[LAK on r2SCAN geometries] amorphous InGaZnO_x (In/Ga/Zn molar ratio 3/2/1), H atom (neighbours In at 1.79 Å (which has 5 O), Ga at 1.91 Å (4 O); nearest O at 2.29 and 2.39 Å) at interstitial H (charge -1; as H on metal; nearest metals In at 1.8 Å, Ga at 1.9 Å, Ga at 2.3 Å, In at 2.6 Å and Ga at 3.7 Å) (remark: such values missed their lab check, which had only other elements; a learned potential made the glass; usually not the lowest form at this charge; includes a lasting rearrangement of the glass): quadrupole coupling C_Q of ²H = 0.046 MHz, field-gradient asymmetry η = 0.48
[r²SCAN] amorphous gallium zinc oxide with an atomic Ga:Zn ratio of 5:1, H atom (of a hydroxyl; nearest O at 1.054 and 1.44 Å; its O has Ga at 1.83 Å (which has 4 O), Ga at 1.92 Å (3 O)) at interstitial H (charge -1; as a hydroxyl; nearest metals Ga at 2.3 Å, Ga at 2.4 Å, Ga at 2.6 Å, Ga at 2.7 Å and Zn at 3.1 Å) (remark: such values missed their lab check, which had only other elements; a learned potential made the glass; metals trap two of the electrons): quadrupole coupling C_Q of ²H = 0.100 MHz, field-gradient asymmetry η = 0.22